Calculated properties

TASK gives GeSi3 (space group #156) (-2% (0001) biaxial strain) a calculated lowest direct band-gap energy E_dir of 1.647 eV.
PBE predicts that BeSe2Zn (space group #160) (+1.5% (0001) biaxial strain) has a harmonic mean of the directional hole effective masses of 0.344 m0.